First-principles data

| Crystal | Space group | System | Method | Result |
|---|---|---|---|---|
| AgAuAl2S4 | #17 | cell parameters taken from AgAuGa2S4 | DFT (PBEsol) | mean distance to the nearest neighbour 2.322 Å; mean distance from the Al site to its 4 nearest neighbours 2.273 Å |
| V2Ir3Hg | P4/mmm | on the lattice of V2Ir3Zn | r2SCAN meta-GGA | mean distance to the nearest neighbour 2.565 Å; mean distance from the Hg site to its 12 nearest neighbours 2.831 Å |
| zircon-type ScVO4 | - | +3% equibiaxial strain in (110), other strain components zero | HSE06 hybrid DFT | mean distance to the nearest neighbour 1.790 Å; shortest distance from O to its first shell of neighbours 1.710 Å; longest distance from O to its first shell of neighbours 1.710 Å |
| Sc2Ir3PdSi4 | #115 | cell parameters taken from La2Ir3PdSi4 | DFT (PBEsol) | mean distance to the nearest neighbour 2.554 Å; mean distance from the Sc site to its 16 nearest neighbours 3.226 Å |
| NiTaF6 | C2/m | on the lattice of PdTaF6 | r2SCAN+rVV10 | mean distance to the nearest neighbour 1.949 Å; mean distance from the Ni site to its 4 nearest neighbours 2.116 Å |
| B3 MgSe | - | under +2.25% shear between [001] and [110] | HSE06 hybrid DFT | mean distance to the nearest neighbour 2.571 Å; shortest distance from Mg to its first shell of neighbours 2.571 Å; longest distance from Mg to its first shell of neighbours 2.585 Å |
| Sc2NbSbO8 | Cmmm | on the lattice of Sc2BiSbO8 | r2SCAN meta-GGA | mean distance to the nearest neighbour 2.019 Å; mean distance from the Nb site to its 6 nearest neighbours 2.026 Å |
| δ′-Ti2N | I41/amd | +2.4% uniaxial strain along [001], other dimensions held | r2SCAN meta-GGA | mean distance to the nearest neighbour 2.076 Å; shortest distance from N to its first shell of neighbours 2.076 Å; longest distance from N to its first shell of neighbours 2.078 Å |
| TaSn3S4Te4 | Pm | on the lattice of TaMo3S4Te4 | r2SCAN+D3(BJ) | mean distance to the nearest neighbour 2.548 Å; mean distance from the Sn site to its 6 nearest neighbours 2.901 Å |
| Ga4NP3 | #156 | uniaxial [1-100] strain of +2%, laterally clamped | r2SCAN meta-GGA | mean distance to the nearest neighbour 2.211 Å; shortest distance from N to its first shell of neighbours 1.963 Å; longest distance from N to its first shell of neighbours 2.283 Å |
| Pr2O2Se | #164 | cell parameters taken from Pr2O2S | DFT (PBEsol) | mean distance to the nearest neighbour 2.427 Å; mean distance from the Se site to its 6 nearest neighbours 2.943 Å |
| Cd2Zn3STe4 | #160 | under +6.75% shear between [1-100] and [11-20] | HSE06 hybrid DFT | mean distance to the nearest neighbour 2.584 Å; shortest distance from Te to its first shell of neighbours 2.631 Å; longest distance from Te to its first shell of neighbours 2.807 Å |
| Y4Ru2NiGa | #166 | cell parameters taken from Sc4Ru2NiGa | r2SCAN meta-GGA | mean distance to the nearest neighbour 2.750 Å; mean distance from the Y site to its 14 nearest neighbours 2.976 Å |
| Sc6Zr3SO2 | C2/m | +4.5% shear strain between [001] and [010] | r2SCAN meta-GGA | mean distance to the nearest neighbour 2.266 Å; shortest distance from O to its first shell of neighbours 2.169 Å; longest distance from O to its first shell of neighbours 2.486 Å |
| CdHg3Mg4S2Se6 | #8 | uniaxial [010] strain of +2%, laterally clamped | HSE06 hybrid DFT | mean distance to the nearest neighbour 2.578 Å; shortest distance from S to its first shell of neighbours 2.463 Å; longest distance from S to its first shell of neighbours 2.611 Å |
| pyrochlore Y2V2O7 | - | +2.25% equibiaxial strain in (111), other strain components zero | r2SCAN meta-GGA | mean distance to the nearest neighbour 2.020 Å; shortest distance from Y to its first shell of neighbours 2.193 Å; longest distance from Y to its first shell of neighbours 2.200 Å |
| SnZn3 | Pm-3m | on the lattice of SnNi3 | DFT (PBEsol) | mean distance to the nearest neighbour 2.600 Å; mean distance from the Zn site to its 12 nearest neighbours 2.600 Å |
| AlZrSc5Sn | #38 | cell parameters taken from MgZrSc5Sn | r2SCAN meta-GGA | mean distance to the nearest neighbour 3.135 Å; mean distance from the Al site to its 12 nearest neighbours 3.191 Å |
| Y3Rh2Pt | #123 | cell parameters taken from Sc3Rh2Pt | r2SCAN meta-GGA | mean distance to the nearest neighbour 2.798 Å; mean distance from the Y site to its 8 nearest neighbours 2.803 Å |
| Fe2Cu4SeS3 | #8 | cell parameters taken from Fe2Pd4SeS3 | r2SCAN meta-GGA | mean distance to the nearest neighbour 2.277 Å; mean distance from the Cu site to its 10 nearest neighbours 2.715 Å |
| SrFeBi2O6 | #146 | uniaxial [0001] strain of +3%, laterally clamped | r2SCAN meta-GGA | mean distance to the nearest neighbour 2.156 Å; shortest distance from Bi to its first shell of neighbours 2.225 Å; longest distance from Bi to its first shell of neighbours 2.433 Å |
| CaAuHg3 | #107 | cell parameters taken from CaAuZn3 | DFT (PBEsol) | mean distance to the nearest neighbour 2.620 Å; mean distance from the Hg site to its first shell of neighbours 2.703 Å |
| Ba3NiO4 | R-3c | +1% biaxial strain in the (0001) plane, other dimensions held | DFT (PBEsol) | mean distance to the nearest neighbour 2.271 Å; shortest distance from O to its first shell of neighbours 1.818 Å; longest distance from O to its first shell of neighbours 2.725 Å |
| Ni4CuAgIn6 | P2/m | +2.4% uniaxial strain along [100], other dimensions held | r2SCAN meta-GGA | mean distance to the nearest neighbour 2.664 Å; shortest distance from In to its first shell of neighbours 2.643 Å; longest distance from In to its first shell of neighbours 3.254 Å |
| NbPt2Ni | #139 | cell parameters taken from HfPt2Ni | DFT (PBEsol) | mean distance to the nearest neighbour 2.756 Å; mean distance from the Nb site to its 12 nearest neighbours 2.762 Å |
| Sr2CaMgCu4As4 | #12 | cell parameters taken from Sr2CaMgCu4P4 | r2SCAN meta-GGA | mean distance to the nearest neighbour 2.548 Å; mean distance from the As site to its 3 nearest neighbours 2.333 Å |
| ZnTaNi2 | #123 | cell parameters taken from MgTaNi2 | r2SCAN meta-GGA | mean distance to the nearest neighbour 2.639 Å; mean distance from the Zn site to its 14 nearest neighbours 2.908 Å |
| MgB2GeO6 | #148 | under +1.5% shear between [1-100] and [0001] | HSE06 hybrid DFT | mean distance to the nearest neighbour 1.498 Å; shortest distance from O to its first shell of neighbours 1.374 Å; longest distance from O to its first shell of neighbours 1.375 Å |
| MoReS4 | - | nanosheet, biaxial in-plane strain ε = +4.5% | r2SCAN meta-GGA | mean distance to the nearest neighbour 2.406 Å; height between the outermost atoms 2.996 Å; shortest distance from S to its first shell of neighbours 2.398 Å; longest distance from S to its first shell of neighbours 2.473 Å |
| In4Ga2P5As | #156 | uniaxial [1-100] strain of +4.5%, laterally clamped | HSE06 hybrid DFT | mean distance to the nearest neighbour 2.504 Å; shortest distance from Ga to its first shell of neighbours 2.379 Å; longest distance from Ga to its first shell of neighbours 2.569 Å |
| AgPS | #62 | under +4.5% shear between [010] and [100] | HSE06 hybrid DFT | mean distance to the nearest neighbour 2.186 Å; shortest distance from P to its first shell of neighbours 2.057 Å; longest distance from P to its first shell of neighbours 2.444 Å |
| SnV2S5Te | P3m1 | on the lattice of SnMo2S5Te | r2SCAN+D3(BJ) | mean distance to the nearest neighbour 2.474 Å; mean distance from the V site to its 6 nearest neighbours 2.473 Å |